Relaxed structures from a DFT study of COOH adsorbed on Ru(0001) precovered with 1.3 hfac per nm²

They can include metastable forms and reference structures, such as a clean host or a free molecule. Learned potentials proposed many of the starting structures, and made any amorphous part.

A slab (C11F12H3O6Ru100), relaxed in rev-vdW-DF2 with the first 50 atoms held:
132
Lattice="13.5531 0 0 -6.7765 11.7373 0 0 0 25" pbc="T T F"
Ru 0 1.565 6
Ru 2.711 1.565 6
Ru 5.421 1.565 6
Ru 8.132 1.565 6
Ru 10.842 1.565 6
Ru -1.355 3.912 6
Ru 1.355 3.912 6
Ru 4.066 3.912 6
Ru 6.777 3.912 6
Ru 9.487 3.912 6
Ru -2.711 6.26 6
Ru 0 6.26 6
Ru 2.711 6.26 6
Ru 5.421 6.26 6
Ru 8.132 6.26 6
Ru -4.066 8.607 6
Ru -1.355 8.607 6
Ru 1.355 8.607 6
Ru 4.066 8.607 6
Ru 6.776 8.607 6
Ru -5.421 10.955 6
Ru -2.711 10.955 6
Ru 0 10.955 6
Ru 2.711 10.955 6
Ru 5.421 10.955 6
Ru 1.355 0.782 8.138
Ru 4.066 0.782 8.138
Ru 6.777 0.782 8.138
Ru 9.487 0.782 8.138
Ru 12.198 0.782 8.138
Ru 0 3.13 8.138
Ru 2.711 3.13 8.138
Ru 5.421 3.13 8.138
Ru 8.132 3.13 8.138
Ru 10.843 3.13 8.138
Ru -1.355 5.477 8.138
Ru 1.355 5.477 8.138
Ru 4.066 5.477 8.138
Ru 6.777 5.477 8.138
Ru 9.487 5.477 8.138
Ru -2.711 7.825 8.138
Ru 0 7.825 8.138
Ru 2.711 7.825 8.138
Ru 5.421 7.825 8.138
Ru 8.132 7.825 8.138
Ru -4.066 10.172 8.138
Ru -1.355 10.172 8.138
Ru 1.355 10.172 8.138
Ru 4.066 10.172 8.138
Ru 6.777 10.172 8.138
Ru 5.41 1.557 10.246
Ru -2.707 6.244 10.245
Ru 0.004 1.575 10.271
Ru 2.708 1.564 10.266
Ru 8.13 1.569 10.265
Ru 10.844 1.554 10.267
Ru -1.341 3.91 10.269
Ru 1.369 3.915 10.28
Ru 4.067 3.926 10.272
Ru 6.776 3.905 10.274
Ru 9.476 3.904 10.267
Ru 0.007 6.261 10.28
Ru 2.708 6.268 10.284
Ru 5.43 6.264 10.286
Ru 8.125 6.252 10.264
Ru -4.064 8.615 10.254
Ru -1.355 8.605 10.279
Ru 1.363 8.604 10.293
Ru 4.071 8.608 10.286
Ru 6.784 8.605 10.28
Ru -2.702 10.949 10.267
Ru 2.718 10.946 10.291
Ru 5.423 10.948 10.282
Ru -5.428 10.954 10.274
Ru 0.007 10.951 10.288
Ru 12.21 0.746 12.321
Ru 1.37 0.827 12.32
Ru 4.029 0.822 12.311
Ru 2.722 3.127 12.332
Ru -1.347 5.505 12.317
Ru 1.376 5.496 12.334
Ru 4.043 5.499 12.335
Ru 9.535 5.479 12.295
Ru 0.032 7.812 12.343
Ru 2.722 7.825 12.346
Ru 5.42 7.81 12.345
Ru 1.365 10.152 12.339
Ru 4.077 10.178 12.335
Ru 6.75 0.76 12.391
Ru 9.493 0.81 12.354
Ru 0.013 3.143 12.381
Ru 5.368 3.117 12.378
Ru 8.192 3.144 12.428
Ru 10.921 3.142 12.358
Ru 6.807 5.444 12.361
Ru -2.69 7.798 12.37
Ru 8.145 7.801 12.371
Ru -1.405 10.171 12.357
Ru 6.823 10.186 12.366
Ru -4.065 10.259 12.44
O 8.697 1.806 14.117
O 7.265 4.242 14.089
O -5.488 9.925 14.112
O -2.639 9.921 14.121
C 11.669 2.974 14.262
C 6.134 3.467 14.336
C 7.459 1.203 14.353
C 6.257 2.017 14.446
O -0.631 3.12 14.424
C -2.757 8.562 14.362
C 8.178 8.573 14.376
C -4.071 7.943 14.466
H 5.425 1.532 14.962
F 4.803 5.349 15.037
H 9.478 6.968 14.958
F -0.446 8.334 15
F 5.856 8.276 14.957
F 1.612 10.811 14.998
H 10.027 2.5 15.085
C 7.575 0.101 15.403
O 10.96 2.729 15.351
C 5.223 4.098 15.39
C -1.734 8.061 15.379
C 7.148 8.105 15.399
F 4.114 3.354 15.611
F -1.816 6.722 15.567
F 7.292 6.801 15.708
F -0.395 11.3 15.716
F 8.126 0.589 16.54
F 7.249 8.818 16.54
F 5.872 4.228 16.569
F -1.912 8.656 16.578

A slab (C11F12H3O6Ru100), relaxed in rev-vdW-DF2 with the first 50 atoms held:
132
Lattice="13.5531 0 0 -6.7765 11.7373 0 0 0 25" pbc="T T F"
Ru 0 1.565 6
Ru 2.711 1.565 6
Ru 5.421 1.565 6
Ru 8.132 1.565 6
Ru 10.842 1.565 6
Ru -1.355 3.912 6
Ru 1.355 3.912 6
Ru 4.066 3.912 6
Ru 6.777 3.912 6
Ru 9.487 3.912 6
Ru -2.711 6.26 6
Ru 0 6.26 6
Ru 2.711 6.26 6
Ru 5.421 6.26 6
Ru 8.132 6.26 6
Ru -4.066 8.607 6
Ru -1.355 8.607 6
Ru 1.355 8.607 6
Ru 4.066 8.607 6
Ru 6.776 8.607 6
Ru -5.421 10.955 6
Ru -2.711 10.955 6
Ru 0 10.955 6
Ru 2.711 10.955 6
Ru 5.421 10.955 6
Ru 1.355 0.782 8.138
Ru 4.066 0.782 8.138
Ru 6.777 0.782 8.138
Ru 9.487 0.782 8.138
Ru 12.198 0.782 8.138
Ru 0 3.13 8.138
Ru 2.711 3.13 8.138
Ru 5.421 3.13 8.138
Ru 8.132 3.13 8.138
Ru 10.843 3.13 8.138
Ru -1.355 5.477 8.138
Ru 1.355 5.477 8.138
Ru 4.066 5.477 8.138
Ru 6.777 5.477 8.138
Ru 9.487 5.477 8.138
Ru -2.711 7.825 8.138
Ru 0 7.825 8.138
Ru 2.711 7.825 8.138
Ru 5.421 7.825 8.138
Ru 8.132 7.825 8.138
Ru -4.066 10.172 8.138
Ru -1.355 10.172 8.138
Ru 1.355 10.172 8.138
Ru 4.066 10.172 8.138
Ru 6.777 10.172 8.138
Ru 5.412 1.561 10.244
Ru 10.839 1.548 10.28
Ru 0 1.557 10.277
Ru 2.705 1.566 10.266
Ru 8.134 1.574 10.272
Ru -1.346 3.914 10.28
Ru 1.365 3.913 10.28
Ru 4.065 3.916 10.274
Ru 6.777 3.907 10.268
Ru 9.479 3.918 10.284
Ru 5.428 6.25 10.266
Ru -2.694 6.265 10.264
Ru -0.003 6.258 10.269
Ru 2.712 6.259 10.295
Ru 8.118 6.258 10.279
Ru -4.07 8.605 10.273
Ru -1.351 8.619 10.254
Ru 1.358 8.602 10.288
Ru 4.08 8.605 10.284
Ru 6.773 8.605 10.268
Ru -5.419 10.953 10.28
Ru -2.716 10.952 10.262
Ru 0.012 10.954 10.273
Ru 2.715 10.964 10.292
Ru 5.422 10.95 10.268
Ru 1.357 0.776 12.334
Ru 4.03 0.764 12.316
Ru 12.219 0.787 12.332
Ru 0.014 3.063 12.324
Ru 2.712 3.116 12.335
Ru 10.898 3.088 12.307
Ru 4.037 5.47 12.33
Ru 9.564 5.51 12.332
Ru 2.718 7.82 12.332
Ru 8.119 7.836 12.33
Ru -4.056 10.176 12.334
Ru -1.361 10.208 12.322
Ru 1.337 10.159 12.328
Ru 6.821 10.188 12.324
Ru 6.741 0.752 12.384
Ru 9.484 0.823 12.362
Ru 5.361 3.111 12.384
Ru 8.191 3.17 12.447
Ru 1.344 5.442 12.361
Ru 6.818 5.454 12.357
Ru 5.42 7.842 12.407
Ru -2.721 7.891 12.38
Ru 0.013 7.887 12.417
Ru 4.081 10.174 12.355
Ru -1.349 5.396 12.45
O 8.683 1.849 14.081
O 7.242 4.269 14.098
O 0.056 5.619 14.061
O -2.759 5.668 14.083
C 7.459 1.239 14.335
C 6.115 3.485 14.334
C -2.641 7.035 14.333
C 5.074 8.608 14.281
C 6.245 2.035 14.431
C -0.02 6.977 14.355
O 4.383 9.668 14.397
C -1.314 7.635 14.457
H 5.426 1.54 14.957
F 4.757 5.347 15.036
F 2.3 7.237 14.981
F 8.618 7.205 15.041
H -1.297 8.584 14.996
F 1.784 10.991 15.076
H 6.02 7.291 15.25
C 7.599 0.157 15.399
C 5.208 4.098 15.395
C 1.004 7.342 15.43
C -3.639 7.49 15.395
O 5.523 8.114 15.435
F 4.116 3.345 15.64
F -3.573 8.82 15.622
F -0.34 11.215 15.588
F 0.846 8.598 15.882
F 0.905 6.503 16.482
F 7.949 0.693 16.589
F 5.87 4.266 16.562
F -3.423 6.859 16.569

A slab (C11F12H3O6Ru100), relaxed in rev-vdW-DF2 with the first 50 atoms held:
132
Lattice="13.5531 0 0 -6.7765 11.7373 0 0 0 25" pbc="T T F"
Ru 0 1.565 6
Ru 2.711 1.565 6
Ru 5.421 1.565 6
Ru 8.132 1.565 6
Ru 10.842 1.565 6
Ru -1.355 3.912 6
Ru 1.355 3.912 6
Ru 4.066 3.912 6
Ru 6.777 3.912 6
Ru 9.487 3.912 6
Ru -2.711 6.26 6
Ru 0 6.26 6
Ru 2.711 6.26 6
Ru 5.421 6.26 6
Ru 8.132 6.26 6
Ru -4.066 8.607 6
Ru -1.355 8.607 6
Ru 1.355 8.607 6
Ru 4.066 8.607 6
Ru 6.776 8.607 6
Ru -5.421 10.955 6
Ru -2.711 10.955 6
Ru 0 10.955 6
Ru 2.711 10.955 6
Ru 5.421 10.955 6
Ru 1.355 0.782 8.138
Ru 4.066 0.782 8.138
Ru 6.777 0.782 8.138
Ru 9.487 0.782 8.138
Ru 12.198 0.782 8.138
Ru 0 3.13 8.138
Ru 2.711 3.13 8.138
Ru 5.421 3.13 8.138
Ru 8.132 3.13 8.138
Ru 10.843 3.13 8.138
Ru -1.355 5.477 8.138
Ru 1.355 5.477 8.138
Ru 4.066 5.477 8.138
Ru 6.777 5.477 8.138
Ru 9.487 5.477 8.138
Ru -2.711 7.825 8.138
Ru 0 7.825 8.138
Ru 2.711 7.825 8.138
Ru 5.421 7.825 8.138
Ru 8.132 7.825 8.138
Ru -4.066 10.172 8.138
Ru -1.355 10.172 8.138
Ru 1.355 10.172 8.138
Ru 4.066 10.172 8.138
Ru 6.777 10.172 8.138
Ru 4.073 3.929 10.239
Ru 0.004 1.56 10.281
Ru 2.711 1.571 10.278
Ru 5.418 1.565 10.272
Ru 8.133 1.556 10.27
Ru 10.854 1.567 10.281
Ru -1.36 3.91 10.279
Ru 1.347 3.908 10.256
Ru 6.773 3.907 10.251
Ru 9.481 3.922 10.264
Ru -2.71 6.262 10.295
Ru 0.019 6.262 10.283
Ru 2.734 6.264 10.255
Ru 5.436 6.275 10.28
Ru 8.14 6.256 10.27
Ru -4.066 8.614 10.291
Ru -1.348 8.616 10.28
Ru 1.357 8.611 10.261
Ru 4.067 8.626 10.287
Ru 6.789 8.617 10.28
Ru 2.708 10.945 10.28
Ru -5.416 10.959 10.283
Ru -2.711 10.952 10.283
Ru -0.011 10.961 10.252
Ru 5.433 10.954 10.285
Ru 4.09 0.764 12.334
Ru 6.753 0.794 12.326
Ru 9.488 0.784 12.32
Ru 12.17 0.785 12.325
Ru 5.403 3.106 12.314
Ru 10.792 3.156 12.344
Ru -1.281 5.458 12.341
Ru 4.098 5.494 12.313
Ru 2.727 7.792 12.314
Ru 5.414 7.84 12.329
Ru -2.66 7.859 12.324
Ru 0.004 7.85 12.335
Ru -4.058 10.182 12.335
Ru -1.345 10.177 12.337
Ru 6.803 10.165 12.333
Ru 1.338 0.815 12.373
Ru 2.745 3.133 12.363
Ru 8.078 3.085 12.389
Ru 1.393 5.5 12.372
Ru 6.726 5.461 12.384
Ru 8.165 7.825 12.373
Ru 1.368 10.177 12.408
Ru 4.071 10.176 12.379
Ru -0.065 3.085 12.456
Ru 9.553 5.514 12.462
O 0.957 2.035 14.123
O 10.015 4.163 14.092
O -0.477 4.508 14.12
O 8.601 6.615 14.089
C 8.781 3.573 14.342
C 7.469 5.845 14.339
C 2.158 10.168 14.282
C 2.076 2.818 14.362
C 7.58 4.394 14.442
C 0.755 5.079 14.373
O 3.426 10.169 14.428
C 1.953 4.265 14.46
H 2.798 4.757 14.948
F 3.394 0.924 15.044
H 6.749 3.914 14.962
F -0.222 7.181 15.018
F 6.145 7.738 15.03
F 9.784 1.504 15.061
C 3.012 2.188 15.389
C 8.886 2.478 15.401
C 0.674 6.218 15.385
C 6.56 6.486 15.386
O 1.417 10.161 15.39
F 7.699 1.862 15.618
F 4.146 2.916 15.559
F 5.442 5.748 15.607
F 1.872 6.835 15.557
H 2.021 10.156 16.17
F 2.412 2.089 16.597
F 9.304 2.986 16.582
F 0.275 5.764 16.594
F 7.2 6.617 16.569
